[r2SCAN+rVV10] Li2PtBi in F-43m: solar absorption efficiency of a flat surface = 45 %, plasma frequency anisotropy ω_p,mid/ω_p,max along the principal axes = 1